Simulation summary

When NbCd₃ (space group Pm3̄m) is calculated with DFT (PBEsol) (remark: without LO-TO splitting), the highest-frequency Γ mode without LO–TO splitting is 191 cm⁻¹.